Simulation summary

Ag₂TeS₃ (010) surface [Cc] | r2SCAN+rVV10 | surface energy σ 0.46 J m⁻²